First-principles data

Within ωB97M-V//r²SCAN+rVV10, pentakis(dimethylamido)tantalum adsorbed on methylated amorphous SiO2 (a model of SiOCH), with 2.8 Si-CH3 and 1.4 OH per nm² (1.45 nm² cell) (remark: not checked against measurements; one patch of a glass that a learned potential made; the slab may have a lower form) is found to have a molecular adsorption energy (negative if bound) of -0.99 eV. Within RPBE//r²SCAN+rVV10, H2O adsorbed on a full inhibitor layer of butanal (bound by butanal → C4H7O* + ½ H2; 5.9 per nm²) on clean Mo(110) (1.54 nm² cell) (remark: r2SCAN+rVV10 missed its lab check on layers' densities and losses; the reference surface relaxed to a lower form) is found to have a molecular adsorption energy (negative if bound) of 0.54 eV. MoCl5 adsorbed on a full inhibitor layer of ethanol (bound by EtOH → C2H5O* + ½ H2; 4.7 per nm²) on bare Cu(111) (1.48 nm² cell) was studied in optB88-vdW//r²SCAN+rVV10 (remark: not checked against measurements; the inhibitors move aside, over an unknown barrier), where its molecular adsorption energy (negative if bound) equals -2.29 eV. Tricarbonyl(trimethylenemethane)ruthenium adsorbed on a full inhibitor layer of acetylacetone (enol) (bound by Hacac + OH* → C5H7O2* + H2O; 3.3 per nm²) on amorphous HfO2 with 6.7 OH per nm² (1.19 nm² cell) was studied in rev-vdW-DF2//r²SCAN+rVV10 (remark: not checked against measurements; one patch of a glass that a learned potential made), where its molecular adsorption energy (negative if bound) equals -0.47 eV. Mo(CO)6 adsorbed on a full inhibitor layer of HCOOH (bound by HCOOH + NH2* → CHO2* + NH3; 4.3 per nm²) on amorphous Si₃N₄ surface with 4.3 NH₂ nm⁻² and 4.3 NH nm⁻² (1.16 nm² cell) was studied in r²SCAN+rVV10 (remark: not checked against measurements; one patch of a glass that a learned potential made; the slab has a lower form), where its molecular adsorption energy (negative if bound) equals -0.56 eV. Within HSE06-D3(BJ)//r²SCAN+rVV10, WCl5 adsorbed on a full inhibitor layer of acetylacetone (enol) (bound by Hacac + OH* → C5H7O2* + H2O; 3.6 per nm²), less one molecule per cell, on a-Al₂O₃ slab with 7.2 surface OH per nm² (1.11 nm² cell) (remark: not checked against measurements; one patch of a glass that a learned potential made; the slab has a lower form) is found to have a molecular adsorption energy (negative if bound) of -1.32 eV. Within HSE06-D3(BJ)//r²SCAN+rVV10, HfCl4 adsorbed on a full inhibitor layer of bis(dimethylamino)dimethylsilane (bound by SiMe2(NMe2)2 + H* → SiC4H12N* + C2H7N; 2.0 per nm²) on a-TiO₂ slab with 4.1 surface OH per nm² (1.46 nm² cell) (remark: not checked against measurements; one patch of a glass that a learned potential made) is found to have a molecular adsorption energy (negative if bound) of -1.46 eV. Within rev-vdW-DF2//r²SCAN+rVV10, tricarbonyl(2,3-dimethylbutadiene)ruthenium adsorbed on a full inhibitor layer of ethanol (bound by EtOH → C2H5O* + ½ H2; 5.7 per nm²) on bare Ru(0001) (1.57 nm² cell) (remark: not checked against measurements) is found to have a molecular adsorption energy (negative if bound) of -0.37 eV. Bis(ethylcyclopentadienyl)ruthenium adsorbed on a full inhibitor layer of 3-hexyne (bound by hexyne → C6H9* + ½ H2; 3.4 per nm²), less one molecule per cell, on clean W(110) (1.48 nm² cell) was studied in optB88-vdW//r²SCAN+rVV10 (remark: not checked against measurements), where its molecular adsorption energy (negative if bound) equals -1.07 eV. Within rev-vdW-DF2//r²SCAN+rVV10, (1-ethyl-1,4-cyclohexadiene)(ethylbenzene)ruthenium adsorbed on a full inhibitor layer of bis(dimethylamino)dimethylsilane (bound by SiMe2(NMe2)2 → SiC4H12N* + C2H6N*; 1.1 per nm²), less one molecule per cell, on clean TiN(100) (1.78 nm² cell) (remark: not checked against measurements) is found to have a molecular adsorption energy (negative if bound) of -0.98 eV. Tetrakis(dimethylamido)zirconium adsorbed on hydroxylated ZrO₂(1̄11) in the monoclinic phase, with 4.5 bridging OH/nm² (1.33 nm² cell) was studied in r²SCAN+rVV10 (remark: not checked against measurements; includes a rearrangement of the surface), where its molecular adsorption energy (negative if bound) equals -3.07 eV.